Computed values

surface reaction CH₂CH_ads → C₂H₂_ads + H_ads on single-crystal Ru(101̄5) | rev-vdW-DF2 (remark: not checked against measurements) | reaction energy for separately adsorbed reactants and products: -0.61 eV
surface step MoCl* + H* → Mo* + HCl* on the Mo(321) surface | r2SCAN+rVV10//rev-vdW-DF2 (remark: this method puts whole depositions too far uphill) | reaction energy for separately adsorbed reactants and products: 2.95 eV